Simulation summary

optB88-vdW//rev-vdW-DF2 predicts that the surface reaction SiCl4_ads → SiCl3_ads + Cl_ads on single-crystal Rh(100) (remark: not checked against measurements) has a reaction energy relative to isolated adsorbed species, without coadsorbate interactions of -2.03 eV.

r²SCAN predicts that an O atom (bonded to 4 In; to 3 In and 1 Ga without the defect; 2.18 Å from the defect) at an O vacancy with one H 2.8 Å away (charge -1; as H on metal; the missing O was bonded to 3 In and 1 Ga; the metals nearest to the vacant site are Ga at 1.4 Å, In at 2.0 Å, In at 2.5 Å, In at 3.6 Å and Ga at 3.9 Å) in amorphous multicomponent oxide with In, Ga and Zn cations in a mole ratio of 3:1:1 (remark: not checked against measurements; a learned potential made the glass; metals trap two of the electrons, and in HSE06 such forms are almost never as stable as charge +1; without the cell's charged background, about 0.2 eV higher per unit of positive charge; with the core hole its sign may differ) has an O 1s binding energy shift without final-state effects, relative to the O average in the defect-free film of -0.25 eV and an O 1s BE shift (initial state only, same atom, defective minus pristine) of -0.24 eV.

PBEsol gives the band of the O-H stretch of weakly hydrogen-bonded OH bonded to two Ir (one mode per cell) at the reacting site after the step RuCp2 → C10H9Ru* + H* (RuCp2 dissociates at a C-H bond of a ring) on Ir(111), with a quarter layer of O in fcc hollows (2×2) (1.0 nm² cell) (remark: the product may have lower forms) a mean length of the bonds involved in the stretch of 1.012 Å.

rev-vdW-DF2 gives the reaction SiCl2F2* → SiCl2F* + F* on Ru/Si-terminated CsCl-type RuSi(110) precovered with 12.3 F per nm² (0.97 nm² cell) (remark: this method missed its lab check on clean surfaces' barriers; the surface itself rearranges; the layer rearranges into a lower form than its reference; the layer has a lower arrangement that the search missed; counts from the reactant's rearranged layer; may include a further rebuilding of the surface; only an estimate, as no saddle converged) an intrinsic activation energy of the surface step, from the adsorbed reactant of 2.25 eV.

r²SCAN+rVV10//rev-vdW-DF2 gives the reaction HCOOH* → HCO* + OH* on Ru(0001) precovered with 1.3 hfac per nm² (1.59 nm² cell, hfac: hexafluoroacetylacetonate) (remark: the same calculation in rev-vdW-DF2 missed its lab check on clean surfaces' barriers) an activation barrier for the back reaction starting from separately adsorbed products of 0.85 eV.

DD-PBE0 on HSE06 geometries gives the N_O-Y_Hf associate in HfZrO4 (space group Pc) (polar orthorhombic phase, Hf and Zr in alternate (001) planes, charge +3, spin 1/2, on the O site with 2 Hf and 1 Zr at a mean 2.11 Å, about C1 symmetry, nucleus: Zr with 6 O at 1.99 to 2.24 Å and 1 N at 2.26 Å, 2.26 Å from the atom with the most spin) (remark: the isotropic part is numerically unsure by about 3 MHz; the isotropic part lacks core polarization) an isotropic hyperfine parameter a for zirconium-91 of 11.4 MHz.

LDA predicts that perovskite-phase BaTiO3 with Na occupying 1 of the Ba sites and F occupying 1 of the O sites in 8 formula units (T = 0 K, single domain, strain fixed at the zero-stress geometry, most favorable configuration found, SG Cm, pseudocubic a ≤ b ≤ c) (remark: the same calculation in r2SCAN+rVV10 missed its lab check; functionals disagree over twofold along one direction; functionals give different space groups; the cell is polar, so this may be a frozen ferroelectric's response) has a smallest principal static dielectric constant εs,min of 36.9, an intermediate principal static relative permittivity of 136 and a largest principal static dielectric constant of 239.

PBEsol + non-self-consistent spin-orbit coupling on rescaled r²SCAN geometries predicts that a freestanding (112) thin film (t = 0.61 nm) of Pt2Si (space group I4/mmm) (3-layer slab) has a N(EF) of 0.249 states/(eV atom).

collision-limit rate theory on CCSD(T)//ωB97X-D3(BJ) gives the gas-phase ligand exchange MgCp2 + AlH3 → MgHCp + AlH2Cp (remark: not checked against measurements; no saddle was found, and the real rate may be far lower) a log10 of the upper-bound bimolecular rate constant in cm³/(molecule·s) at 100 °C (high-pressure limit) of -19.2, a log10 of the upper-bound bimolecular rate constant in cm³/(molecule·s) at 200 °C (high-pressure limit) of -16.6, a log10 of the upper-bound bimolecular rate constant in cm³/(molecule·s) at 300 °C (high-pressure limit) of -15.0 and a log10 of the upper-bound bimolecular rate constant in cm³/(molecule·s) at 400 °C (high-pressure limit) of -13.8.

r²SCAN with half a core hole gives an O atom (neighbours Ga at 1.93 Å (which has 3 O), Zn at 2.06 Å (5 O), In at 2.11 Å (6 O), In at 2.30 Å (6 O); 3.07 Å from the defect) at an O vacancy (charge 0; the missing O was bonded to 1 In, 1 Ga and 1 Zn; nearest metals Ga at 1.7 Å, Zn at 1.9 Å, In at 2.4 Å, Zn at 3.0 Å and Zn at 3.5 Å) in amorphous multicomponent oxide with In, Ga and Zn cations in a mole ratio of 4:2:3 (remark: such values missed their lab check; a learned potential made the glass) an O K-edge XAS onset shift vs. the same atom in the defect-free structure of -0.36 eV and a shift in the center of gravity of the O K-edge absorption relative to the same atom without the defect of -0.07 eV.

r²SCAN gives an In atom (bonded to 7 O; 3.86 Å from the defect) at interstitial H (charge +1; as a hydroxyl; nearest metals Zn at 2.2 Å, In at 2.5 Å, Zn at 2.5 Å, In at 2.5 Å and In at 2.6 Å) in amorphous multicomponent oxide with In, Ga and Zn cations in a mole ratio of 5:1:6 (remark: not checked against measurements; a learned potential made the glass; without the cell's charged background, about 0.2 eV higher per unit of positive charge; with the core hole its sign may differ) an In 1s binding energy shift without final-state effects, relative to the In average in the defect-free film of 0.45 eV and an In 1s BE shift (initial state only, same atom, defective minus pristine) of 0.01 eV.

r²SCAN on HSE06 geometries gives the B_C-H_i associate in 3C-SiC (3C polytype, charge +1, spin 1/2, about C2v symmetry, nucleus: H with 1 B at 1.18 Å and 2 Si at 1.72 Å, part of the defect, 1.18 Å from the atom with the most spin) (remark: probably depends on the cell's size) a ¹H Fermi contact coupling of -10.3 MHz, an electron–nuclear dipolar coupling A_dip of ¹H (A∥ = A_iso + 2A_dip) of -3.85 MHz and a Voronoi spin population of the atom of 0.009 electrons.